Crystal  Space group  System  Functional  Result
Ge2 Pd6 S1  P-62m  -  PET-OMat-S (machine-learned potential)  formation energy -0.39 eV per atom
UPt5  F-43m  -  rVV10  magnetic moment 0.12 μB per atom
Ag1 Cu2  P-3m1  (11-20) surface plane, 5.4 Å film  GGA-PBEsol  surface energy 1.45 J/m²
Cu1 Sc1 Se2  P3m1  (11-20) surface plane, 15.5 Å film  HISS  calculated band gap 2.23 eV